DFT results

At the r2SCAN level, Bi substituting for Hf (site 2 of 2) in BaHf3N4 (space group P63/mmc) (1 in 18) shows a cell length a of 3.293 Å, a lattice constant c of 23.34 Å, a mean dopant–neighbour distance over the 6 closest atoms of 2.489 Å and a change in average atomic volume of 1.777 %.